DFT results

Crystal	Symmetry	Method	Remark	E_form [eV/atom]	experiment
La3AlB	Pm-3m	DFT (PBE)	-	-0.03	-
NaBiO2	P4mm	SevenNet-l3i5 (machine-learned potential)	doubtful: it relaxed to a cell whose proportions differ from the given one's by over 8%	-1.21	-
Na6GeS	P-6m2	DFT (PBE)	doubtful: it includes the strain energy of another functional's geometry	-0.34	-
BiAlO3	R-3	DFT (PBEsol)	-	-2.16	-
Cd2Mg3S3Se2	R3m	DFT (PBEsol)	-	-1.02	-
AuScCl4	C2/m	PBE+D3(BJ)	-	-1.40	-
MnCoB8	P2/m	SevenNet-l3i5 (machine-learned potential)	-	-0.26	-
Ni4MnGe3	I4/mmm	DFT (PBE)	doubtful	0.01	-
TaMoS4	Pm	r²SCAN+rVV10	doubtful: it includes the strain energy of another functional's geometry	-1.14	-
Ta2Ru2PtCo3	C2/m	WC	doubtful: it includes the strain energy of another functional's geometry	-0.29	-
HfTa3Si4	Pm	DFT (PBEsol)	doubtful: it includes the strain energy of another functional's geometry	-0.56	-
HZO	P21/c	DFT (PBE)	doubtful: it includes the strain energy of another functional's geometry	-3.47	-
TaNb2P3	P2/m	r2SCAN meta-GGA	-	-0.65	-
Sc2AlN3	Immm	SCAN	doubtful: it includes the strain energy of another functional's geometry	-1.88	-
NaLiPdH4	I-4m2	DFT (PBE)	-	-0.25	-
SrNbO2Se	P4/mmm	MACE-MPA-0 (machine-learned potential)	-	-2.16	-
27R-SiC	R3m	DFT (PBEsol)	-	-0.27	SiC (phase not stated): formation enthalpy -65.3 kJ/mol (298 K, marked uncertain)
CdZn4S5	R3m	DFT (PBEsol)	doubtful: it includes the strain energy of another functional's geometry	-0.76	-
AgB	P63/mmc	r2SCAN meta-GGA	-	0.45	-
MnZn4S5	P63mc	SevenNet-0 (machine-learned potential)	-	-0.76	-
Au2Ag3Pd3	P4mm	PET-MAD-S 1.6 (machine-learned potential)	-	-0.07	-
InGa2YN4	P3m1	DFT (PBEsol)	-	-0.55	-
La2NP	R-3m	DFT (PBEsol)	doubtful: it includes the strain energy of another functional's geometry	-1.37	-
Pb2HfNbO6	I4mm	DFT (PBEsol)	-	-2.35	-